Calculated properties

KZnCrF6 (space group P-31c) / r2SCAN+U / calculated band-gap energy: 4.20 eV
MgTiPt2Bi2 (space group I-42d) / DFT (r2SCAN) / 3d orbital population per Ti atom (occupied states): 2.8 / centroid of the occupied Ti 3d PDOS (E_F = 0): -2.10 eV / 5d orbital population per Pt atom (occupied states): 9.1 / centroid of the occupied Pt 5d PDOS (E_F = 0): -3.98 eV / 6s orbital population per Bi atom (occupied states): 1.8 / centroid of the occupied Bi 6s PDOS (E_F = 0): -11.67 eV